Calculated properties

Formula, Method, Remark, D(0 K) [eV]
gas-phase dissociation Co(CO)2(NO)(NMe3)⁻ (in loosely held pieces) → Co(CO)(NO)(NMe3)⁻ + CO, ωB97M-V//ωB97X-D3(BJ), not checked against measurements; spin-contaminated, 1.15